crystal	functional	remark	result
the reaction CH3C* → CH3* + C* on Mo(321)	harmonic transition-state theory on optB88-vdW//rev-vdW-DF2	the same calculation in rev-vdW-DF2 missed its lab check on barriers	log10 of the forward rate constant in s⁻¹ at 200 °C 2.4; log10 of the forward rate constant in s⁻¹ at 300 °C 4.4; log10 of the forward rate constant in s⁻¹ at 400 °C 5.8; log10(k_rev/s⁻¹) at 300 °C, per site at unit coverages 0.9
bond scission in SiCl2I* yielding SiClI* + Cl* on Si-terminated TiSi(210) (axes chosen so that b < c < a)	harmonic transition-state theory on RPBE//rev-vdW-DF2	-	log10 of the forward rate constant in s⁻¹ at 200 °C 11.4; log10 of the forward rate constant in s⁻¹ at 300 °C 11.7; log10 of the forward rate constant in s⁻¹ at 400 °C 11.9; log10(k_rev/s⁻¹) at 300 °C, per site at unit coverages 10.4
surface reaction SiI(ads) → I(ads) + Si(ads) on Si-terminated C54-phase TiSi2(111)	harmonic transition-state theory on optB88-vdW//rev-vdW-DF2	the same calculation in rev-vdW-DF2 missed its lab check on barriers; the saddle is mainly another motion than the bond's breaking	log10 of the forward rate constant in s⁻¹ at 200 °C 8.5; log10 of the forward rate constant in s⁻¹ at 300 °C 9.2; log10 of the forward rate constant in s⁻¹ at 400 °C 9.6
the reaction SiClI3* → SiI3* + Cl* on Si-terminated PtSi(011) (axes b < a < c)	harmonic transition-state theory on rev-vdW-DF2	this method missed its lab check on barriers; a pose with a barely broken bond is lower; the path may rise further; it probably has a faster way to split; only an estimate, as no saddle converged	log10 of the forward rate constant in s⁻¹ at 200 °C 12.7; log10 of the forward rate constant in s⁻¹ at 300 °C 12.7; log10 of the forward rate constant in s⁻¹ at 400 °C 12.8; log10(k_rev/s⁻¹) at 300 °C, per site at unit coverages -1.2
Si2Cl6(a) → SiCl2SiCl3(a) + Cl(a) on the Si-terminated (112) face of the tetragonal polymorph of MoSi2	harmonic transition-state theory on rev-vdW-DF2	this method missed its lab check on barriers; the saddle is mainly another motion than the bond's breaking	log10 of the forward rate constant in s⁻¹ at 200 °C 8.9; log10 of the forward rate constant in s⁻¹ at 300 °C 9.5; log10 of the forward rate constant in s⁻¹ at 400 °C 9.9; log10(k_rev/s⁻¹) at 300 °C, per site at unit coverages -4.1; log10 of the reactive sticking coefficient at 300 °C -2.8
surface reaction Ta(NH3)F4* → TaF4* + NH3* on the N termination of ε-phase TaN(10-11)	harmonic transition-state theory on r2SCAN+rVV10//rev-vdW-DF2	the same calculation in rev-vdW-DF2 missed its lab check on barriers; the barrier may be too low, as DFT didn't follow the whole path	log10 of the forward rate constant in s⁻¹ at 200 °C 4.9; log10 of the forward rate constant in s⁻¹ at 300 °C 6.2; log10 of the forward rate constant in s⁻¹ at 400 °C 7.1; log10(k_rev/s⁻¹) at 300 °C, per site at unit coverages 1.0
the reaction CH2CCH* → CHCCH* + H* on W(110)	harmonic transition-state theory on RPBE//rev-vdW-DF2	-	log10 of the forward rate constant in s⁻¹ at 200 °C 3.5; log10 of the forward rate constant in s⁻¹ at 300 °C 5.2; log10 of the forward rate constant in s⁻¹ at 400 °C 6.4; log10(k_rev/s⁻¹) at 300 °C, per site at unit coverages 3.4
HF* + * → F* + H* on Co(0001), with * a surface site	harmonic transition-state theory on rev-vdW-DF2	this method missed its lab check on barriers	log10 of the forward rate constant in s⁻¹ at 200 °C 8.1; log10 of the forward rate constant in s⁻¹ at 300 °C 8.7; log10 of the forward rate constant in s⁻¹ at 400 °C 9.1; log10(k_rev/s⁻¹) at 300 °C, per site at unit coverages 2.5; log10 of the reactive sticking coefficient at 300 °C -3.4